Al2MgGeO6 (space group P-3m1, no. 164), -0.8% (0001) biaxial strain / QSGW / calculated band gap: 4.2 eV
Al3In2PAs4 (space group Imm2, no. 44), +3% biaxial strain parallel to (001), zero out-of-plane strain / HSE06 / calculated band gap: 1.6 eV
Co2N (space group P4_2/mnm, no. 136) / PBEsol+SOC / calculated band gap: 0.0 eV
Cd5ZnBe2S8 (space group C2, no. 5) / HSE06 / calculated band gap: 2.9 eV
TiHf3S2Se6 (space group C2/m, no. 12) / HSE06+D3(BJ) / calculated band gap: 0.8 eV
Al2CoCu2 (space group I4/mmm, no. 139) / HSE06 / calculated band gap: 0.0 eV
GaCo2Ir2Mn2Si (space group P-4m2, no. 115), -0.75% (001) biaxial strain / HSE06 / calculated band gap: 0.0 eV
CoFe3N4 (space group P-43m, no. 215) / MVS / calculated band gap: 0.0 eV
TiZrTe4 (space group P2/m, no. 10) / HSE06+D3(BJ) / calculated band gap: 0.0 eV
Zr6Ag7F31 (space group R-3, no. 148) / DD-r2SCANH / calculated band gap: 6.8 eV
AgIn3Sb2Te2 (space group P-4m2) / B3LYP / calculated band gap: 0.8 eV
AlB4NAs4 (space group R3m, no. 160), at 5 GPa / GFN1-xTB (tight binding) / calculated band gap: 0.0 eV
NiSrSO6 (space group P312, no. 149), +0.5% (0001) biaxial strain / HSE06 / calculated band gap: 3.0 eV
C12H8N2O4 (space group P-1, no. 2) / r2SCAN+D4 / calculated band gap: 2.5 eV
BaZrSn2O6 (space group P4mm) / PBEsol / calculated band gap: 2.5 eV
Al6GaSb4As3 (space group R3m, no. 160), +1.5% (0001) biaxial strain / HSE06 / calculated band gap: 0.9 eV
YAgSTe (space group R-3m) / HSE06 / calculated band gap: 2.2 eV
Ti4Mg2CN (space group P-3m1, no. 164), uniaxial strain ε = -1% along [0001] / rMS-RPBEl / calculated band gap: 0.0 eV
CdPbSe2 (space group P6_3mc, no. 186), uniaxial strain ε = -3% along [11-20] / HSE06 / calculated band gap: 1.5 eV
AlMnLa3S7 (space group P6_3, no. 173), moments aligned ferromagnetically / LDA+U / calculated band gap: 1.7 eV
Al4CoNb2 (space group Cm, no. 8), AFM, alternating (010) planes / HSE06 / calculated band gap: 0.0 eV
Y6CAs2S3 (space group C2/m) / SG4 / calculated band gap: 0.0 eV
AgBaSb (space group P-6m2, no. 187) / PBEsol / calculated band gap: 0.0 eV
C10H8N2O2S (space group P-1, no. 2) / DD-RSH-CAM / calculated band gap: 4.6 eV